Computed values

crystal	symmetry	functional	remark	highest zone-center phonon [cm⁻¹]
YCuAl	C2/m	GGA-PBEsol	without LO-TO splitting	312
MgCd$_2$Zn$_3$O$_6$	R3	r²SCAN	without LO-TO splitting	578